Simulation summary

Crystal; Symmetry; Functional; V/N [Å³/atom]
HfIn6; Fm-3m; HSE06 hybrid DFT; 25.0